Simulation summary

Calculations on monoclinic Ba$_{4}$AuPTeS in Pm, monoclinic with r²SCAN yield an orientationally averaged effective hole mass (harmonic average) of 0.661 m0. With GGA-PBEsol, we obtain for monoclinic CdS in Cm, monoclinic an orientationally averaged effective hole mass (harmonic average) of 0.314 m0. When CdS (P63mc) is measured, the hole mass is 0.8 m_e (300 K). Calculations on rhombohedral BaSrScBiO$_{6}$ in R3, rhombohedral with GGA-PBEsol (remark: doubtful) yield an orientationally averaged effective hole mass (harmonic average) of 3.084 m0. Calculations on monoclinic In$_{3}$GaTe$_{2}$Se$_{2}$ in Pm, monoclinic with MVS yield an orientationally averaged effective hole mass (harmonic average) of 0.412 m0.